DFT results

Ba2Ge (Fm-3m, #225) by DFT-HSE06 => computed smallest direct gap 0.35 eV, bandgap calculated with spin–orbit coupling (SOC) 0.33 eV, computed SOC-corrected minimum direct gap 0.33 eV
C24H20N6O2 (P-1, #2) by r²SCAN+rVV10 => computed smallest direct gap 1.89 eV
C6H22B10Ge2 (P2/c) by DFT-HSE06 => computed smallest direct gap 5.87 eV, bandgap calculated with spin–orbit coupling (SOC) 5.85 eV
Rb2Pt3Se4 (Fmmm) by DFT-HSE06 => computed smallest direct gap 2.04 eV, bandgap calculated with spin–orbit coupling (SOC) 1.85 eV, computed SOC-corrected minimum direct gap 2.04 eV
RbPaSnS4 (Imma, #74) by DFT-HSE06 => computed smallest direct gap 1.64 eV, bandgap calculated with spin–orbit coupling (SOC) 1.34 eV, computed SOC-corrected minimum direct gap 1.45 eV
Tl2CaThTe4 (P2/m) by DFT-HSE06 => computed smallest direct gap 1.16 eV, bandgap calculated with spin–orbit coupling (SOC) 0.98 eV, computed SOC-corrected minimum direct gap 1.07 eV
MgMn4O8 (Imm2, #44) by DFT-HSE06 => computed smallest direct gap 2.42 eV
Na8Bi2Te (Immm, #71) by r²SCAN+rVV10 => computed smallest direct gap 0.48 eV, bandgap calculated with spin–orbit coupling (SOC) 0.13 eV
lithium tetrachloroaurate (C2/c, #15) by DFT-r2SCAN => computed smallest direct gap 2.14 eV, bandgap calculated with spin–orbit coupling (SOC) 2.05 eV
K3Mg2VF9 (P-3m1, #164) by DFT-HSE06 => computed smallest direct gap 4.18 eV
RbSbTe2 (R-3m, #166) by DFT-HSE06 => computed smallest direct gap 1.64 eV, bandgap calculated with spin–orbit coupling (SOC) 0.99 eV, computed SOC-corrected minimum direct gap 1.42 eV
C7H8N2OS (P21/c, #14) by DFT-HSE06 => computed smallest direct gap 4.48 eV, bandgap calculated with spin–orbit coupling (SOC) 4.44 eV
C8H4CuN4NiS4 (P42/mmc, #131) by DFT-HSE06 => computed smallest direct gap 1.49 eV
K2CuPdF6 (I4/mmm, #139) by DFT-HSE06 => computed smallest direct gap 3.54 eV
CaSi(BO3)2 (R-3, #148) by DFT-HSE06 => computed smallest direct gap 7.96 eV, bandgap calculated with spin–orbit coupling (SOC) 7.86 eV
TaNb3(PO4)6 (R3, #146) by DFT-HSE06 => computed smallest direct gap 0.78 eV
CsCdAlCl6 (P312, #149) by DFT-HSE06 => computed smallest direct gap 5.72 eV, bandgap calculated with spin–orbit coupling (SOC) 5.71 eV
C26H36Al2Cl6N2 (P-1, #2) by DFT-HSE06 => computed smallest direct gap 1.93 eV, bandgap calculated with spin–orbit coupling (SOC) 1.91 eV
C4H2N2O4 (P212121, #19) by r²SCAN+rVV10 => computed smallest direct gap 1.89 eV
KBaGaF6 (P312, #149) by DFT-HSE06 => computed smallest direct gap 8.17 eV, bandgap calculated with spin–orbit coupling (SOC) 8.17 eV
SrCaN2 (C2/m, #12) by DFT-HSE06 => computed smallest direct gap 1.36 eV
K3CoO2 (Pnma, #62) by DFT-HSE06 => computed smallest direct gap 2.93 eV
AuAsAt (P-1, #2) by DFT-HSE06 => computed smallest direct gap 1.17 eV, bandgap calculated with spin–orbit coupling (SOC) 0.67 eV, computed SOC-corrected minimum direct gap 0.98 eV
Mg3ZrTi2N6 (C2/m, #12) by DFT-HSE06 => computed smallest direct gap 2.35 eV, bandgap calculated with spin–orbit coupling (SOC) 1.50 eV